- Sc2GeTe (R3m): r2SCAN (remark: doubtful) resistivity ρ at 300 K 41.6 μΩ cm
- Cu₅InTe (P4/mmm, tetragonal), on the lattice of Ni5InTe: PBEsol resistivity ρ at 300 K 10.3 μΩ cm
- AlZr₆Sn (P6̄m2, hexagonal), on the lattice of MgZr6Sn: r2SCAN resistivity ρ at 300 K 78.5 μΩ cm
- SrPtZn₂Ga (Imm2, orthorhombic): PBEsol resistivity ρ at 300 K 23.2 μΩ cm
- TaTiN₂ (Cmc2₁, orthorhombic), on the lattice of TaWN2: PBEsol resistivity ρ at 300 K 30.4 μΩ cm
- IrRh₃ (P4/mmm, tetragonal): r2SCAN resistivity ρ at 300 K 5.8 μΩ cm
- CuAuSn (I4mm, tetragonal): r2SCAN resistivity ρ at 300 K 15.5 μΩ cm
- Nb₂MoZn (P4/mmm, tetragonal): PBEsol resistivity ρ at 300 K 16.6 μΩ cm
- Zn3Al5 (Cmmm): PBEsol resistivity ρ at 300 K 4.3 μΩ cm
- PdNiSi₂ (Pmc2₁, orthorhombic): PBEsol resistivity ρ at 300 K 13.7 μΩ cm
- Mg₂ScCu (I4/mmm, tetragonal): PBEsol resistivity ρ at 300 K 21.7 μΩ cm
- ScTiP₂ (I4₁/amd, tetragonal), on the lattice of ScHfP2: PBEsol resistivity ρ at 300 K 49.7 μΩ cm
- Ag₂Pd₃Sn₂ (R3m, rhombohedral): PBEsol resistivity ρ at 300 K 10.7 μΩ cm
- Nb₂ZnC (P6₃/mmc, hexagonal): PBEsol resistivity ρ at 300 K 50.8 μΩ cm
- Hf₃C₂N (I4/mmm, tetragonal): r2SCAN resistivity ρ at 300 K 12.7 μΩ cm
- L12 Pt₃Pd: r2SCAN (remark: doubtful) resistivity ρ at 300 K 10.8 μΩ cm
- niobium gallium carbide (Nb₂GaC) (R3m, rhombohedral): r2SCAN resistivity ρ at 300 K 20.5 μΩ cm
- Nb4C2PS (P-6m2): r2SCAN resistivity ρ at 300 K 33.2 μΩ cm
- RhPdAs (F-43m), on the lattice of RhNiAs: PBEsol resistivity ρ at 300 K 9.6 μΩ cm
- trigonal BaSi2 (P-3m1), -0.75% biaxial strain in the (0001) plane: r2SCAN resistivity ρ at 300 K 31.6 μΩ cm
- Hf₄N₃ (I4/mmm, tetragonal), on the lattice of Nb4N3: PBEsol resistivity ρ at 300 K 26.1 μΩ cm
- Sc₂TiB₆ (P6/mmm, hexagonal): r2SCAN resistivity ρ at 300 K 11.1 μΩ cm
- Ta₃In (P4/mmm, tetragonal), +2.4% uniaxial strain along [001]: r2SCAN resistivity ρ at 300 K 28.2 μΩ cm
- CuAl₅ (Pmmm, orthorhombic): PBEsol resistivity ρ at 300 K 4.8 μΩ cm